{"compound": "Mg3ZnO4", "space_group": "P3m1", "system": "-2% uniaxial strain along [0001]", "method": "rigid-ion Morse (force field)", "total energy per atom referenced to zero strain [meV per atom]": 1.753, "uniaxial tensile stress (negative in compression) [GPa]": -2.227}
{"compound": "titanite-type CaGe2O5", "space_group": "C2/c", "system": "-3% uniaxial strain along [010]", "method": "PET-OMat-S (machine-learned potential)", "total energy per atom referenced to zero strain [meV per atom]": 7.846, "uniaxial tensile stress (negative in compression) [GPa]": -7.051}
{"compound": "BeZn3Te4", "space_group": "I-42m, tetragonal", "system": "(001) biaxial strain, ε = -1%", "method": "r²SCAN", "total energy per atom referenced to zero strain [meV per atom]": 1.326, "average in-plane stress (σxx + σyy)/2 (tensile > 0) [GPa]": -0.800}
{"compound": "β-zirconium monosilicide", "system": "uniaxial ε_[010] = +2.4%, ε⊥ = 0", "method": "PET-OMat-S (machine-learned potential)", "total energy per atom referenced to zero strain [meV per atom]": 9.462, "uniaxial tensile stress (negative in compression) [GPa]": 6.860}
{"compound": "GaBP2", "space_group": "P-4m2, tetragonal", "system": "(110) biaxial strain, ε = +2.4%", "method": "LDA", "total energy per atom referenced to zero strain [meV per atom]": 12.28, "average in-plane stress (σxx + σyy)/2 (tensile > 0) [GPa]": 5.228}
{"compound": "HfZrN2O", "space_group": "I4mm, tetragonal", "system": "uniaxial ε_[110] = +1.5%, ε⊥ = 0", "method": "GGA-PBEsol", "total energy per atom referenced to zero strain [meV per atom]": 3.463, "uniaxial tensile stress (negative in compression) [GPa]": 4.287}
{"compound": "BaAuO2", "space_group": "P63/mmc, hexagonal", "system": "under +1.12% shear between [0001] and [11-20]", "method": "MACE-MPA-0 (machine-learned potential)", "total energy per atom referenced to zero strain [meV per atom]": 0.070, "tangential stress [GPa]": 0.081}
{"compound": "ordered Sc0.5Al0.5N", "space_group": "P3m1, trigonal", "system": "(0001) biaxial strain, ε = -1.6%", "method": "GGA-PBEsol", "total energy per atom referenced to zero strain [meV per atom]": 4.865, "average in-plane stress (σxx + σyy)/2 (tensile > 0) [GPa]": -4.032}
{"compound": "CuAu-ordered copper indium disulfide", "space_group": "P-4m2, tetragonal", "system": "(110) biaxial strain, ε = -1.5%", "method": "revTPSS", "total energy per atom referenced to zero strain [meV per atom]": 2.250, "average in-plane stress (σxx + σyy)/2 (tensile > 0) [GPa]": -0.933}
{"compound": "wurtzite CdSe", "space_group": "P63mc", "system": "+1.5% uniaxial strain along [11-20]", "method": "LDA", "total energy per atom referenced to zero strain [meV per atom]": 0.861, "uniaxial tensile stress (negative in compression) [GPa]": 0.667}
{"compound": "Zn7S3Te4", "space_group": "Imm2, orthorhombic", "system": "under +1.5% shear between [001] and [100]", "method": "GGA-PBEsol", "total energy per atom referenced to zero strain [meV per atom]": 0.615, "tangential stress [GPa]": 0.550}
{"compound": "ordered Cd0.6Zn0.4Se0.4Te0.6", "space_group": "Imm2, orthorhombic", "system": "(010) biaxial strain, ε = +2%", "method": "LDA", "total energy per atom referenced to zero strain [meV per atom]": 6.173, "average in-plane stress (σxx + σyy)/2 (tensile > 0) [GPa]": 1.721}
{"compound": "Zr2VB4", "space_group": "Immm", "system": "+2.4% biaxial strain in the (001) plane, other dimensions held", "method": "PET-OMAD-S (machine-learned potential)", "total energy per atom referenced to zero strain [meV per atom]": 17.96, "average in-plane stress (σxx + σyy)/2 (tensile > 0) [GPa]": 10.73}
{"compound": "ordered AlP0.25As0.5Sb0.25", "space_group": "R3m, rhombohedral", "system": "+1% [0001] uniaxial strain", "method": "SOGGA", "total energy per atom referenced to zero strain [meV per atom]": 0.840, "uniaxial tensile stress (negative in compression) [GPa]": 1.180}
{"compound": "orthorhombic strontium zirconium trioxide", "space_group": "Pnma, orthorhombic", "system": "(001) in-plane biaxial strain of +2%, no out-of-plane cell relaxation", "method": "GGA-PBEsol", "total energy per atom referenced to zero strain [meV per atom]": 11.87, "average in-plane stress (σxx + σyy)/2 (tensile > 0) [GPa]": 6.679}
{"compound": "InAl4AsSb4", "space_group": "R3m", "system": "-0.75% uniaxial strain along [11-20]", "method": "r²SCAN", "total energy per atom referenced to zero strain [meV per atom]": 0.424, "uniaxial tensile stress (negative in compression) [GPa]": -0.625}
{"compound": "zinc-blende beryllium selenide", "space_group": "F-43m, cubic", "system": "(001) in-plane biaxial strain of +1%, no out-of-plane cell relaxation", "method": "GGA-PBEsol", "total energy per atom referenced to zero strain [meV per atom]": 1.793, "average in-plane stress (σxx + σyy)/2 (tensile > 0) [GPa]": 1.769}
{"compound": "CdI2-type hafnium(IV) selenide", "system": "uniaxial ε_[11-20] = -2.4%, ε⊥ = 0", "method": "r2SCAN+D3(BJ)", "total energy per atom referenced to zero strain [meV per atom]": 6.255, "uniaxial tensile stress (negative in compression) [GPa]": -3.311}
{"compound": "Ca3WO6", "space_group": "C2/m", "system": "+3% uniaxial strain along [100], other dimensions held", "method": "r²SCAN", "total energy per atom referenced to zero strain [meV per atom]": 8.110, "uniaxial tensile stress (negative in compression) [GPa]": 6.403}
{"compound": "tetradymite-type Sb2SeTe2", "system": "under +4.5% shear between [1-100] and [0001]", "method": "sX-LDA", "total energy per atom referenced to zero strain [meV per atom]": 3.830, "tangential stress [GPa]": 0.824}
{"compound": "MgSe (magnesium selenide)", "space_group": "R3m, rhombohedral", "system": "-1.6% [1-100] uniaxial strain", "method": "r²SCAN", "total energy per atom referenced to zero strain [meV per atom]": 1.082, "uniaxial tensile stress (negative in compression) [GPa]": -0.773}
{"compound": "rock-salt lead monoselenide", "space_group": "Fm-3m, cubic", "system": "(110) biaxial strain, ε = -1%", "method": "vdW-DF-cx", "total energy per atom referenced to zero strain [meV per atom]": 1.764, "average in-plane stress (σxx + σyy)/2 (tensile > 0) [GPa]": -0.982}
{"compound": "AlN", "space_group": "Fm-3m", "system": "+2.4% biaxial strain in the (001) plane", "method": "r²SCAN", "total energy per atom referenced to zero strain [meV per atom]": 13.64, "average in-plane stress (σxx + σyy)/2 (tensile > 0) [GPa]": 10.73}
{"compound": "ScInS2", "space_group": "P63/mmc, hexagonal", "system": "(0001) in-plane biaxial strain of -4.5%, no out-of-plane cell relaxation", "method": "GGA-PBEsol", "total energy per atom referenced to zero strain [meV per atom]": 38.08, "average in-plane stress (σxx + σyy)/2 (tensile > 0) [GPa]": -6.826}